- amorphous SiO2 with 4.1 Si-CH3 per nm², F atom (bonded to Si of the surface) of reacted NF3 (split into CH3F2N (with CH3 from the slab, with no bond to the surface) and F (on Si)), coverage 0.69 per nm²: r2SCAN on r2SCAN+rVV10 geometries (remark: one small patch, and a learned potential made the glass; other products may be lower) Bader charge on F in the ground state -0.85 e, Bader charge on F in the core-hole state, including the charge of the hole -0.02 e, extra electrons in the adsorbate's Bader volumes with the core hole relative to the ground state (overestimate of charge transfer) 0.18